1. Ti5IrGa2 (I4/mmm): r²SCAN ΔE_f -0.54 eV atom⁻¹
2. C9H7Br2NO2 (Cc): r2SCAN+rVV10 ΔE_f -0.12 eV atom⁻¹
3. Sr3Pt7B2 (R-3m): r²SCAN ΔE_f -0.86 eV atom⁻¹
4. CoNi2 (I41/amd): r²SCAN ΔE_f 0.00 eV atom⁻¹
5. ScMoFe (Imma): r²SCAN ΔE_f 0.00 eV atom⁻¹
6. Ba3Au2Ge2 (Immm): r²SCAN ΔE_f -0.68 eV atom⁻¹
7. Pr2ThS5 (Pnma): r²SCAN ΔE_f -2.38 eV atom⁻¹
8. YAuSe2 (P-421m): r²SCAN ΔE_f -1.31 eV atom⁻¹
9. Ta2NbMo (P4/mmm): r²SCAN ΔE_f -0.08 eV atom⁻¹
10. V6GeAs (Pm-3): r²SCAN ΔE_f -0.46 eV atom⁻¹
11. Tm2S3 (Pnma): r²SCAN ΔE_f -2.38 eV atom⁻¹
12. RbCoPuCl6 (C2): r2SCAN+U+rVV10 ΔE_f -1.89 eV atom⁻¹
13. Ca2Fe3Al9 (C2/c): r²SCAN ΔE_f -0.21 eV atom⁻¹
14. CsLiSO4 (P21/c): r²SCAN ΔE_f -2.06 eV atom⁻¹
15. CsTl2MnCl5 (I4/mcm): r2SCAN+U+rVV10 ΔE_f -1.59 eV atom⁻¹
16. La5Ni2Au5 (C2/m): r²SCAN ΔE_f -0.72 eV atom⁻¹